Formula; Symmetry; Case; Functional; Remark; N↑ − N↓ in the atom's Voronoi cell [electrons]
wurtzite AlN; P63mc; C on N's site next to Hf on Al's site, charge -1, spin 1/2, about Cs symmetry, nucleus: Hf with 1 C at 2.05 Å and 3 N at 2.06 to 2.14 Å, part of the defect and with the most spin; DD-PBE0 on HSE06 geometries; -; 0.275
Si; -; substitutional Au paired with Cr at an interstitial site, charge +1, spin 1, about C3v symmetry, nucleus: Cr with 9 Si at 2.49 to 2.77 Å and 1 Au at 2.59 Å, part of the defect and with the most spin; PBEsol on HSE06 geometries; may be spin-contaminated; 2.534
zircon-type HfSiO4; -; Si-site P paired with a vacant O site, charge 0, spin 1/2, about Cs symmetry, nucleus: Si with 4 O at 1.63 Å, 7.21 Å from the atom with the most spin; PBEsol on HSE06 geometries; this charge is never the stable one; 0.003
monoclinic HfO2; P21/c; F on O's site next to Nb on Hf's site, charge -1, spin 1/2, on the O site with 3 Hf at a mean 2.08 Å, about C1 symmetry, nucleus: Nb with 6 O at 2.10 to 2.28 Å and 1 F at 2.24 Å, part of the defect and with the most spin; PBEsol on HSE06 geometries; this charge is never the stable one; 0.789
4H-SiC; -; Si-site Ti paired with H at an interstitial site, 4H polytype, charge 0, spin 1/2, on the quasi-cubic site of Si, about Cs symmetry, nucleus: Si with 4 C at 1.88 to 1.91 Å, 3.39 Å from the atom with the most spin; DD-PBE0 on HSE06 geometries; this charge is never the stable one; 0.019
m-ZrO2; -; O-site N paired with Zr-site Ta, charge +1, spin 1/2, on the O site with 3 Zr at a mean 2.09 Å, about C1 symmetry, nucleus: Ta with 6 O at 1.93 to 2.20 Å and 1 N at 2.03 Å, part of the defect, 2.03 Å from the atom with the most spin; r2SCAN on HSE06 geometries; this charge is never the stable one; -0.017
A-type La2O3; -; La-site Sr paired with a vacant O site, charge 0, spin 1/2, on the O site with 6 La at a mean 2.73 Å, about Cs symmetry, nucleus: La with 7 O at 2.36 to 2.72 Å, 6.18 Å from the atom with the most spin; DD-PBE0 on HSE06 geometries; -; 0.001
HfZrO4; Pc, monoclinic; Hf-site Ti paired with Zr-site Y, polar orthorhombic phase, Hf and Zr in alternate (001) planes, charge 0, spin 1/2, about C1 symmetry, nucleus: Ti with 7 O at 1.93 to 2.29 Å, part of the defect, 2.03 Å from the atom with the most spin; PBEsol on HSE06 geometries; a lower, rearranged state exists; -0.030
sapphire (Al2O3); -; O-site Cl paired with Al-site La, charge 0, spin 1/2, about C1 symmetry, nucleus: La with 8 O at 2.16 to 2.81 Å and 1 Cl at 2.61 Å, part of the defect and with the most spin; PBEsol on HSE06 geometries; this charge is never the stable one; 0.236